compound & case & theory & remark & ¹¹⁵In nuclear quadrupole coupling constant (C_Q) [MHz] & EFG asymmetry parameter η \\
\hline
a-InGaZnO4 & In atom (bonded to 5 O and 1 H; to 5 O without the defect; 1.87 Å from the defect) at an O vacancy holding one H (charge -1; as H on metal; the missing O was bonded to 3 In; nearest metals In at 1.9 Å, In at 2.0 Å, In at 2.2 Å, Zn at 3.0 Å and In at 3.1 Å) & DFT (r2SCAN) & such values missed their lab check, which had only other elements; a learned potential made the glass; it may ionize in a larger cell; metals trap two of the electrons, and in HSE06 such forms are almost never as stable as charge +1 & -250 & 0.53 \\